Simulation summary

We ran DFT-PBEsol on InBAl2Sb4 (space group Pmm2) and found that its volume is 27.2 Å³ per atom.